crystal & case & method & remark & E$_{act}$ vs. separately adsorbed reactants [eV] \\
\hline
reaction Hf(NH)Br$_{4}$* + H* → Hf(NH)Br$_{3}$* + HBr* on the Hf/N-terminated HfN(100) surface & - & rev-vdW-DF2 & this method missed its lab check; a much lower path may exist; the path's real top is probably higher; only an estimate, as no saddle converged; a reactant or product has no intact minimum & 2.29 \\
reaction Rh(CH2CHCHCH2)(Cp)* + O* → Rh(CH2CHCHCH)(Cp)* + OH* on Rh(111) precovered with 10.2 O per nm² & 1.57 nm² of surface per periodic cell & optB88-vdW//rev-vdW-DF2 & the same calculation in rev-vdW-DF2 missed its lab check on clean surfaces' barriers; an adsorbate's ring lies on the surface, and has nearly left its metal; only an estimate, as no saddle converged & 1.43 \\